{"formula": "near-interfacial oxygen vacancy in the Al2O3/Al0.25Ga0.75N(0001) system", "case": "a-Al2O3 on Ga-face Al0.25Ga0.75N(0001), interface 1, 0.8 Å into the a-Al2O3, 2 Al + 1 Ga neighbours", "xc": "HISS", "remark": "one site in one model; a nearby site is lower; a lower state of another sort isn't counted; a lower structure may be missing; the same calculation in HSE06 missed its lab check", "defect transition level (+2/0) above EV of Al0.25Ga0.75N [eV]": 2.88}